Crystal	Symmetry	System	Functional	Remark	Result
native oxide of tungsten, modeled as amorphous WO$_3$ with 4.1 OH per nm²	-	bis(ethylcyclopentadienyl)ruthenium adsorbed on a full inhibitor layer of bis(dimethylamino)dimethylsilane (bound by SiMe2(NMe2)2 + 2 H* → SiC4H13N* + C2H7N; 2.0 per nm²), less one molecule per cell,, 1.46 nm² cell, gas at 10 Pa	transition-state theory on r2SCAN+rVV10	not checked against measurements; one patch of a glass that a learned potential made; with estimated vibrations	lg θ$_{eq}$ for molecular adsorption at 250 °C, with no reactions considered -4.7
gaseous CH3OCH2CH2O	-	-	ωB97M-V//ωB97X-D3(BJ)	not checked against measurements	electron affinity (adiabatic) 1.82 eV
L12 VIr$_3$	-	-	HSE	not checked against measurements; this method has a lower state, which isn't used	spin-summed Fermi surface area 27.0 Å⁻²; average carrier speed at the Fermi level 8.13 ×10⁵ m/s; DOS at E$_F$ 0.317 states/(eV atom)
amorphous Si3N4 with 4.3 NH2 and 4.3 NH per nm²	-	Si atom (in F3Si; bonded to 3 F, and to N of the surface) of reacted SiF4 (split into F3Si (on N) and F (on Si)), coverage 0.86 per nm²	r2SCAN ΔSCF on r2SCAN+rVV10 geometries	its lab check passed, but had no case like this; one small patch, and a learned potential made the glass; the surface is metastable, as it has a lower form; other products may be lower	Si 2p3/2 XPS binding energy referred to the vacuum level of the surface before adsorption and calibrated to a single measured peak 107.92 eV; Si 2p3/2 binding energy shift relative to the substrate peak 2.69 eV; Si 2p3/2 XPS shift due to initial-state effects, measured from the substrate's own peak 1.30 eV; final-state contribution to the Si 2p3/2 core-level shift relative to the substrate peak 1.39 eV
amorphous In-Ga-Zn oxide (In:Ga:Zn = 2:1:3)	-	In atom (with a share of the trapped electrons; neighbours O at 2.14, 2.21 and 2.30 Å; nearest metal Zn at 2.83 Å; 2.73 Å from the defect) at interstitial H (charge -1; as a hydroxyl; nearest metals Zn at 2.5 Å, Zn at 2.5 Å, Zn at 2.6 Å, In at 2.7 Å and In at 2.7 Å)	r²SCAN	a learned potential made the glass; metals trap two of the electrons, and in HSE06 such forms are almost never as stable as charge +1; includes a lasting rearrangement of the glass	change in atomic-sphere s occupancy Δn$_s$ (same atom, with the defect minus without) 0.22
YAlSi	Cmcm	r2SCAN structure, axes a < c < b	r2SCAN with spin–orbit coupling + Boltzmann transport with a constant mean free path	the same calculation in r2SCAN missed its lab check; the mean Hall coefficient's sign depends on the scattering that is assumed; so anisotropic that a polycrystal's value can lie far from the mean	ordinary Hall effect (OHE) coefficient in a weak a-axis magnetic field at 295 K (negative for electrons) -0.788 ×10⁻¹⁰ m³/C; ordinary R$_H$ at 295 K (H ∥ b, low-field limit, negative if electron-like) -0.195 ×10⁻¹⁰ m³/C; ordinary weak-field Hall coefficient at 295 K with the field along the c axis (negative for electron-like carriers) 5.61 ×10⁻¹⁰ m³/C; directionally averaged low-field Hall coefficient R$_0$ at T = 295 K 1.54 ×10⁻¹⁰ m³/C
corundum (aluminium oxide)	-	Ga substituting for Al, net spin 0 μB at charge 0 and 1 μB at charge -1	DD-r2SCAN + one-dimensional multiphonon theory with HSE06 coupling	one charge is never the lowest (negative U); from an extrapolated curve; such values missed their lab check badly, and real capture can be far faster	electron capture cross section by direct multiphonon emission at 300 K for the defect in charge state 0 7.9e-15 cm²
Si(111) with a full layer of Cl, one on each top Si atom	-	etch step Cl2(g) → Cl (held as an anion, near the surface but with no covalent bond to it) + Cl (on its neighbour Si and a further Si), with the surface's Si-Si parted (the first reaction of Cl2 near the Si-Si back bond of (*Si)3SiCl), 1.15 nm² cell	rev-vdW-DF2//r2SCAN+rVV10	r2SCAN+rVV10 missed its lab check on barriers; another bond may react more easily	forward activation barrier starting from the adsorbed reactant 1.52 eV; E$_{TS}$ − E$_{separated}$ reactants 1.38 eV; energy barrier for the back reaction 0.17 eV; overall barrier (largest rise from any state to a later one) 1.52 eV
bond scission of adsorbed CH$_3$C(O)CHC(CH$_2$)O that gives CH$_2$C(O)CHC(CH$_2$)O* and H* on ruthenium (10-15)	-	-	harmonic transition-state theory on rev-vdW-DF2	this method missed its lab check on barriers	log10 k$_{fwd}$ (s⁻¹) at 200 °C 11.1; log10 k$_{fwd}$ (s⁻¹) at 300 °C 11.3; log10 k$_{fwd}$ (s⁻¹) at 400 °C 11.5; log10 of the reverse reaction rate per site in s⁻¹ at unit coverages and 300 °C 5.3
two-layer SnS$_2$ with antiparallel alignment and atomic planes ordered AbC AcB from bottom to top	-	at +2% biaxial strain, sites lettered from the bottom, anions in capitals	LDA	not checked against measurements	VBM energy with the top-side vacuum level set to zero -6.802 eV; conduction band minimum relative to the top vacuum level -5.587 eV
methylated amorphous SiO$_2$ with 2.8 Si-CH$_3$/nm² and 1.4 OH/nm² (model of SiOCH)	-	reaction O-H* + Ru(EtCp)2 → O-Ru(EtCp)* + EtCpH (Ru(EtCp)2 = bis(ethylcyclopentadienyl)ruthenium), 1.45 nm² cell, gas at 10 Pa	transition-state theory on HSE06-D3(BJ)//r2SCAN+rVV10	r2SCAN+rVV10 missed its lab check on sticking probabilities; a higher saddle may lie on the way; one patch of a glass that a learned potential made; the slab may have a lower form	k$_B$ T² d ln k/dT for the reaction from the adsorbed state at 250 °C 2.08 eV; log k (base 10, k in s⁻¹) for the surface reaction from the adsorbed state at 250 °C -7.8; log10(k_−1/s⁻¹) for the reverse step at 250 °C 6.9; log10 of the forward turnover frequency in s⁻¹ at 250 °C, neglecting the reverse reaction -12.6
beta-Ga2O3	C2/m	interstitial N, charge +2, spin 1/2, about C1 symmetry, nucleus: Ga with 6 O at 1.89 to 2.21 Å, 2.78 Å from the atom with the most spin	PBEsol on HSE06 geometries	the isotropic part lacks core polarization	⁶⁹Ga isotropic hyperfine coupling 54.9 MHz; anisotropic part (A∥ − a$_{iso}$)/2 of the ⁶⁹Ga hyperfine interaction 2.54 MHz